MoN₂Ti in P6̄m2, C at the N position, 1 of 18 replaced by LDA -> substitutional energy 1.98 eV
SiGe in Iba2 by PBEsol (remark: doubtful) -> near-Fermi-level density of states (DOS, window half-width ≈ 0.2 eV) 0.148 states/eV per atom